methyl-functionalized amorphous SiO2 (model of SiOCH) with 2.8 Si-CH3/nm² and 1.4 OH/nm², reaction O-H* + SiHCl3 → O-SiHCl2* + HCl, cell footprint 1.45 nm², gas pressure set to 10 Pa; transition-state theory on optB88-vdW//r²SCAN+rVV10 (remark: not checked against measurements; one patch of a glass that a learned potential made; the slab may have a lower form); Arrhenius activation energy of desorption of the gaseous product (250 °C): 0.21 eV; log10 of the rate constant of desorption of the gaseous product in s⁻¹ (250 °C): 12.0
Si, Nb interstitial defect, charge +1, spin 1, about C3v symmetry, nucleus: Si with 4 Si at 2.33 to 2.46 Å and 1 Nb at 2.44 Å, 2.44 Å from the atom with the most spin; HSE06 hybrid DFT (remark: sensitive to the k-mesh; rough, as it's sensitive to the k-mesh; the isotropic part lacks core polarization); isotropic ²⁹Si hyperfine coupling a: 13.1 MHz; axial ²⁹Si hyperfine coupling b (A∥ = a + 2b): -0.01 MHz
Mo (Im-3m), P interstitial defect, ground-state configuration, P adjacent to 6 Mo, P2 gas as the P reservoir; RPBE on rescaled r²SCAN geometries (remark: not checked against measurements); solution energy (without zero-point energy): 3.00 eV; solution energy (with zero-point energy from r2SCAN): 3.06 eV
SnO2 (P42/mnm) doped on the Sn site at an atomic ratio Hf/(Hf + Sn) = 3.12% (8.6×10²⁰ cm⁻³), non-SOC calculation, ordered array of neutral impurities, host at its undoped r2SCAN lattice constants; LAK on r²SCAN geometries (remark: not checked against measurements); dopant scattering potential for electrons (rms matrix element times cell volume, between states 0.66 Å⁻¹ apart and 1.28 eV from the band edge): 61 eV Å³
Y-Rh-Sn compound YRhSn (P-62m), r2SCAN-optimized geometry; HSE06 hybrid DFT; ballistic conductance per area (across the (0001) plane): 0.445 ×10¹⁵ S/m²; ballistic conductance per area (across the (10-10) plane): 0.293 ×10¹⁵ S/m²; ballistic conductance per area (across the (11-20) plane): 0.297 ×10¹⁵ S/m²; ballistic conductance per area (across the (10-11) plane): 0.418 ×10¹⁵ S/m²
SiH/Rh(111), surface cell area 1.01 nm²; rev-vdW-DF2 (remark: lies above a mixture of thinner and denser layers in rev-vdW-DF2); mean formation energy per adsorbate (13.9 per nm², against SiH4(g) and H2(g)): -1.17 eV
Ruddlesden-Popper-type Sr4Ti3O10, (001) film at +3% biaxial strain, space group Aea2, the ideal Ruddlesden-Popper cell's axes a ≤ b; DFT (PBEsol) (remark: not checked against measurements; the Ruddlesden-Popper cell can't hold tilts that may lower it); lattice constant a: 4.003 Å; lattice constant b: 4.003 Å; lattice constant c: 27.394 Å; volume per formula unit: 219.50 Å³; mean bond angle at the anions that join octahedra: 169.7 degrees
polar orthorhombic (Pca21) ZrO2 with Y on 12.5% of the cation sites and compensating vacancies on 3.12% of the O sites, with the dopants clustered on neighbouring sites, stress-free, Zr28Y4O62 cell, uniform polarization reversal with oxygen crossing the cation planes, through Pbcm; r²SCAN+rVV10 (remark: this method missed its lab check; the polar phase is strongly distorted; real films switch at far lower fields); intrinsic coercive field from the path's steepest slope (forward): 17.7 MV/cm; intrinsic coercive field from the path's steepest slope (backward): 29.0 MV/cm
gas-phase reaction AlH(CH3)2 → Al(CH2)(CH3) + H2; CCSD(T)//PBE0-D3(BJ) (remark: the same calculation in ωB97M-V missed its lab check on main-group barriers); activation enthalpy at 298 K (one step): 286.7 kJ/mol
Al(CH3)3 on the mixed aluminum/scandium-terminated Al3Sc (111) surface; RPBE//rev-vdW-DF2 (remark: the same calculation in rev-vdW-DF2 missed its lab check); adsorption energy (negative if bound): -0.20 eV; formation energy (against Al(s), CH4(g) and H2(g)): 1.91 eV
NH2/NH-terminated amorphous Si3N4 (4.3 NH2/nm², 4.3 NH/nm²), reaction N-H* + Ru(EtCp)(dmpd) → N-Ru(EtCp)* + Hdmpd (Ru(EtCp)(dmpd) = (2,4-dimethylpentadienyl)(ethylcyclopentadienyl)ruthenium) at a full inhibitor layer of acetylacetone (enol) (bound by Hacac + NH2* → C5H7O2* + NH3; 3.4 per nm²), less one molecule per cell,, 1.16 nm² supercell; rev-vdW-DF2//r²SCAN+rVV10 (remark: not checked against measurements; its edge-sharing tetrahedra may be unusually reactive; one patch of a glass that a learned potential made; the slab has a lower form); reaction energy (from the separated reactants to the adsorbed products): 2.07 eV
CoSi2 (cobalt silicide) (Fm-3m), Ru diffusing by the vacancy mechanism, on the Co sublattice, in a pair with one Co vacancy; RPBE on r²SCAN geometries (remark: not checked against measurements); solute-vacancy binding energy (positive if they attract): 0.16 eV
AlN (aluminum nitride), substitutional C on the N site adjacent to a vacant N site, charge +3, spin 1/2, about Cs symmetry, nucleus: N with 4 Al at 1.81 to 1.92 Å, 3.05 Å from the atom with the most spin, mean of 2 alike; DD-PBE0 on HSE06 geometries; isotropic ¹⁴N hyperfine coupling a: 0.77 MHz; axial ¹⁴N hyperfine coupling b (A∥ = a + 2b): 0.84 MHz; quadrupole coupling eQVzz/h of ¹⁴N: -0.39 MHz; net spin on the atom (in its Voronoi cell): 0.012 electrons
RhSi (rhodium silicide) (Pnma), substitutional C on the Si site; DFT (PBEsol) (remark: not checked against measurements); formation energy relative to that of C's most stable site (extreme Rh-rich limit, where a native defect costs no energy): 0.00 eV; formation energy relative to that of C's most stable site (extreme Si-rich limit, where a native defect costs no energy): 2.32 eV; formation energy relative to that of C's most stable site (chemical potentials midway between their two extremes): 0.00 eV
C (Fd-3m), in compression along [110], other stresses relaxed; r2SCAN meta-GGA; shortest C-C distance (among the unstrained crystal's neighbours, at the highest stress): 1.39 Å; longest C-C distance (among the unstrained crystal's neighbours, at the highest stress): 1.53 Å
amorphous InGaZnO4 with 6.9 OH/nm², reaction O-SnBr3* + H2O → O-SnBr2(OH)* + HBr (co-reactant's ligand exchange; following O-H* + SnBr4 → O-SnBr3* + HBr; the grafted Sn is bonded to two O of the surface), 1.16 nm² surface cell; transition-state theory on r²SCAN+rVV10 (remark: this method missed its lab check on barriers; a lower path may exist; one patch of a glass that a learned potential made; the barrier may be largely the molecule's release from another site; the products lie above the transition state; the saddle may be that of another motion); log10 of the rate constant of crossing the barrier in s⁻¹ (from the adsorbed state, 400 °C): 2.0
elementary step SiBrCH3* + * → CH3* + SiBr* on tetragonal MoSi2(112) with Si termination; harmonic transition-state theory on r²SCAN+rVV10//rev-vdW-DF2 (remark: the same calculation in rev-vdW-DF2 missed its lab check on barriers; the surface itself rearranges); log10 of the forward rate constant in s⁻¹ (200 °C): 0.0; log10 of the forward rate constant in s⁻¹ (300 °C): 2.2; log10 of the forward rate constant in s⁻¹ (400 °C): 3.8; log10 of the backward rate constant in s⁻¹ (300 °C, per site at unit coverages): 0.3
oxygen occupying one sulfur site in a single layer of 2H-MoS2 in vacuum with both in-plane lattice constants expanded by 4%; rev-vdW-DF2 (remark: not checked against measurements); formation energy when neutral (from O2 gas and α-S): -0.89 eV
isolated neutral Te–Ba atom pair, lowest unrestricted SCF solution located; scalar-relativistic CCSD(T) (remark: unlike r2SCAN's); net number of unpaired spins (0.6 Å apart): 4; net number of unpaired spins (1.6 Å apart): 0.00
interstitial H near the interface of HfO2 on Si(001), 6.9 Å into the amorphous HfO2 from interface 2, the lower (001) face of Si against HfO2, bonded to 1 O at charge +1, bonded to 2 Hf at charge -1, Fermi level at the VBM of Si, against H2 molecules; HSE06 hybrid DFT (remark: one site in one model; not checked against measurements); formation energy (charge +1): -0.54 eV; formation energy (charge -1): 1.96 eV
Ti(OH)3⁻ + OH channel of dissociative attachment to Ti(OH)4 in the gas phase; ωB97M-V//ωB97X-D3(BJ) (remark: not checked against measurements); thermochemical threshold energy at 0 K: 4.17 eV
an extra La atom in amorphous sp²-bonded BN, charge +1, Fermi level at mid-gap, mean over cells' lowest sites; HSE06 on r²SCAN geometries (remark: not checked against measurements; the glass is a bond-switching model; the glass settled further in some cells); solution energy (against a free La atom): -7.13 eV
reaction TaI5(g) + 7/3 [AlCl3]2(g) + 7 H2(g) → Al3Ta(s) + 5/3 AlI3(g) + 14 HCl(g); CCSD(T) with measured sublimation enthalpies and rev-vdW-DF2's formation energy of the solid; reaction enthalpy at 298 K: 14.73 eV
GaSb (gallium antimonide), H_i diffusion, path: the lowest for long-range travel, charge +1; HSE06 hybrid DFT (remark: a rival form or path lies close; not checked against measurements); migration volume (positive if pressure raises the barrier): -5.3 Å³; slope of the migration barrier with tensile biaxial strain in the (001) plane (minimum over orientations): -3 meV/%; slope of the migration barrier with tensile biaxial strain in the (001) plane (maximum over orientations): 32 meV/%; slope of the migration barrier with tensile strain under uniaxial stress along [110] (minimum over orientations): -7 meV/%; slope of the migration barrier with tensile strain under uniaxial stress along [110] (maximum over orientations): 16 meV/%